Simulation summary

Within PBEsol, the band of the rock of NH2 bonded to Si (4 modes per cell) at the reacting site before the step N-H* + Hf(MeCp)2Me(OMe) → N-Hf(MeCp)2(OMe)* + CH4 on (0001) surface of β-Si3N4 bearing 6.0 NH2 and 6.0 NH per square nanometer (cell covering 1.5 square nanometres) (remark: not checked against measurements; rough, from few k-points) is found to have an absolute IR intensity A per cell (E ∥ surface, both directions summed) of 510 km/mol.
Within harmonic transition-state theory on rev-vdW-DF2, the reaction O2* → 2 O* on Al/Cu-terminated η2-CuAl(001) (axes b < c < a) (remark: this method missed its lab check on barriers; the saddle has no imaginary mode on a rigid slab; it probably has a faster way to split; the saddle is mainly another motion than the bond's breaking) is found to have a log10 of the rate constant of the forward reaction in s⁻¹ at 200 °C of 12.1, a log10 of the rate constant of the forward reaction in s⁻¹ at 300 °C of 12.1, a log10 of the rate constant of the forward reaction in s⁻¹ at 400 °C of 12.2, a log10 k_b (s⁻¹ per site, unit coverages) at 300 °C of -22.1 and a log10 of the fraction of gas-phase collisions with the surface that lead to reaction at 300 °C of 0.0.
Within PBEsol + non-self-consistent spin-orbit coupling on rescaled r²SCAN geometries, an unsupported nanowire of diameter 0.44 nm with its axis along [100], made of cubic HfN (space group Fm-3m) (6 atoms per unit cell, composition Hf3N3) (remark: run without spin, though it may be magnetic) is found to have a g(E_F), electronic density of states per atom at the Fermi level of 0.727 states/(eV atom).
The reaction Sr* + F* + NH3(g) → Sr(NH2)* + HF(g) at a top Sr atom (originally bonded to 7 F) on SrF2(111) (simulation cell with a 1.29 nm² cross-section parallel to the surface) was studied in rev-vdW-DF2//r²SCAN+rVV10 (remark: not checked against measurements), where its energy of reaction for ligand uptake equals 1.98 eV.
Within ωB97M-V/C-PCM//B3LYP-D4, the aqueous cleavage of the In-As bond of In(OH)2(H2O)-AsH2 (a cluster model of InAs) by HF (4 further explicit waters, etchant at 1 mol/L, a path on which the metal first binds the new group) (remark: this method missed its lab check; the change with temperature is unreliable; the metal has fewer neighbors than in many solids, so may react far more easily than its film; the metal may hold too few waters; ωB97M-V's barriers on metals are below measured ones) is found to have a log10(k_Eyring/s⁻¹) per bond at 80 °C with 1 mol/L etchant of -3.0.
Within r²SCAN+rVV10//rev-vdW-DF2, SiCl4* → SiCl3* + Cl* on the Ni-terminated (100) surface of δ-Ni2Si (b < a < c setting) with 3.8 SiCl/nm² preadsorbed (1.05 nm² of surface per periodic cell) (remark: the same calculation in rev-vdW-DF2 missed its lab check on clean surfaces' barriers; any barrier to entering the layer is left out; the saddle is mainly another motion than the bond's breaking) is found to have an energy of the activated complex relative to the reactant in the gas phase of -0.66 eV.
Cleavage through a sheet of O on Si sites in the (001) plane of MoSi2 (space group I4/mmm) (C11b structure, 2.44 O per nm² or 1 per 4 primitive cells of the plane, neutral cell, cut between atomic planes 1.33 Å apart, with Si outermost on both sides) was studied in r²SCAN+rVV10 on r²SCAN geometries (remark: not checked against measurements), where its change in relaxed work of separation per O atom (bulk-to-surface segregation energy, negative if embrittling) equals -4.68 eV, its relative change in relaxed W_sep vs. the pure crystal equals -33.4 % and its ideal work of separation to form two relaxed surfaces equals 3.65 J/m2.
The (Ca_Ga–V_O) defect complex in β-Ga2O3 (space group C2/m) (charge +3, spin 1, on the Ga site with 4 O at a mean 1.84 Å and the O site with 3 Ga at a mean 1.91 Å, about C1 symmetry, nucleus: Ga with 6 O at 1.92 to 2.07 Å, 2.07 Å from the atom with the most spin, mean of 2 alike) was studied in DD-PBE0 on HSE06 geometries (remark: the isotropic part lacks core polarization), where its isotropic hyperfine parameter a(⁶⁹Ga) equals -22.9 MHz and its anisotropic part (A∥ − a_iso)/2 of the ⁶⁹Ga hyperfine interaction equals -0.22 MHz.